compound; space group; system; theory; remark; result
gas-phase electron-impact dissociative ionization e + BBrI2 → BI2⁺ + Br + 2e; -; -; B2GP-PLYP-D3(BJ)//ωB97X-D3(BJ); not checked against measurements; thermochemical threshold energy at 0 K 10.85 eV
dissociative electron ionisation of an isolated VOBr molecule giving neutral VBr, O⁺ and 2 outgoing electrons; -; -; ωB97M-V//ωB97X-D3(BJ); not checked against measurements; thermochemical threshold energy at 0 K 20.08 eV
3C-SiC; F-43m; Rh on Si's site, in its lowest form at each charge; DD-r²SCAN; not checked against measurements; "lowest principal value of the elastic dipole (positive if it expands the crystal) (charge 0) 4.9 eV; middle principal value of the elastic dipole (positive if it expands the crystal) (charge 0) 5.3 eV; highest principal value of the elastic dipole (positive if it expands the crystal) (charge 0) 12.5 eV"
reaction Rh(EtCp)(cod)* + O* → Rh(cyclo[C(CHCH3)CHCHCHCH])(cod)* + OH* on Rh(111); -; cod: 1,5-cyclooctadiene; rev-vdW-DF2; this method puts whole depositions too far uphill; reaction energy (each species adsorbed separately) -1.59 eV
amorphous In-Ga-Zn oxide (In:Ga:Zn = 1:1:4); -; "Zn atom (bonded to 4 O; 3.97 Å from the defect) at an O vacancy holding one H (charge -1; as H on metal; the missing O was bonded to 1 In and 3 Zn; nearest metals Zn at 1.6 Å, Zn at 1.8 Å, In at 2.0 Å, Zn at 2.1 Å and Zn at 3.5 Å)"; r²SCAN; "such values missed their lab check; a learned potential made the glass; it may ionize in a larger cell; metals trap two of the electrons, and in HSE06 such forms are almost never as stable as charge +1"; "quadrupole coupling C_Q of ⁶⁷Zn 29.4 MHz; field-gradient asymmetry η 0.42"
α-tellurium(IV) oxide; P41212; Mo replacing Te; r²SCAN; the spin is unsure; "unpaired electrons (charge +2) 0.0; unpaired electrons (charge 0) 0.0; unpaired electrons (charge -1) 1; unpaired electrons (charge -2) 2; local moment on the Mo atom (charge -1, in its PAW sphere) 0.83 μB; local moment on the Mo atom (charge -2, in its PAW sphere) 1.64 μB"
amorphous In-Ga-Zn oxide (In:Ga:Zn = 5:1:3); -; O atom (bonded to 2 In and 2 Zn at 2.03 to 2.37 Å), defect-free, quenched sample 1; r²SCAN; "such values missed their lab check; a learned potential made the glass; the sign means little, as η is near 1"; "quadrupole coupling C_Q of ¹⁷O -2.82 MHz; field-gradient asymmetry η 0.99"
CCCC adsorbed on the Al/Co termination of CoAl(110); -; -; rev-vdW-DF2; -; "shortest bond from adsorbate C to surface Co 1.86 Å; shortest bond from adsorbate C to surface Al 2.09 Å; longest C-C bond length within the adsorbate 1.40 Å"
Si(100)-(2×1), with one Cl on each dimer atom; -; inhibitor layer of aniline (bound by aniline + Cl* → C6H6N* + HCl), 1.18 nm² cell; optB88-vdW//r²SCAN+rVV10; "r2SCAN+rVV10 missed its lab check on layers' densities and losses; this layer may not form"; "reaction energy per added molecule (from 0 to 0.8 per nm²) 0.25 eV; reaction energy per added molecule (from 0.8 to 1.7 per nm²) 0.07 eV; reaction energy per added molecule (from 1.7 to 2.5 per nm²) 0.01 eV; reaction energy per added molecule (from 2.5 to 3.4 per nm²) -0.19 eV; reaction energy per added molecule (from 3.4 to 4.2 per nm²) 1.01 eV"
amorphous 2:1:1 indium-gallium-zinc oxide; -; "In atom (bonded to 5 O; 3.46 Å from the defect) at interstitial H (charge -1; as H on metal; nearest metals Ga at 1.5 Å, In at 2.3 Å, In at 2.9 Å, In at 3.1 Å and In at 3.3 Å)"; r²SCAN; "not checked against measurements; a learned potential made the glass; usually not the lowest form at this charge; includes a lasting rearrangement of the glass; without the cell's charged background, about 0.2 eV higher per unit of positive charge; with the core hole its sign may differ"; "initial-state In 1s binding-energy shift (relative to its element's mean in the defect-free film) -0.13 eV; initial-state In 1s binding-energy shift (relative to the same atom without the defect) 0.29 eV"
breakdown of Al(CH3)2 already adsorbed on Al-terminated θ-CuAl2(001) into co-products Al(CH3)* and CH3*; -; -; rev-vdW-DF2; -; "Al-C distance in the transition state (breaking bond) 2.68 Å; magnitude of the transition state's imaginary frequency (rigid slab) 70 cm-1; zero-point correction to the forward barrier -0.01 eV"
monoclinic zirconium oxide; P21/c; Os replacing Zr, spin-polarized, total moment 1 μB at charge state -3 and 0 μB at charge state -4, not the lowest-energy structure but a metastable one at charge state -3; DD-r²SCAN; one charge is never the lowest (negative U); "transition level above valence band (-3/-4) 4.59 eV; transition level below conduction band (-3/-4) 1.42 eV"